DFT results

| compound | space group | functional | calculated energy band gap [eV] |
|---|---|---|---|
| LaYSn<sub>2</sub>Sb<sub>2</sub>O<sub>12</sub> | P31m | PBEsol | 2.00 |